Calculations on Yb2La2Sb3 [I-4] with r2SCAN yield a density of 7.54 g/cc, an energy of cohesion of 4.08 eV atom⁻¹ and a N(EF) of 0.668 per eV per atom.
With HSE06, we obtain for PdHgCs2Br6 [I4/mmm] a calculated energy band gap of 1.73 eV.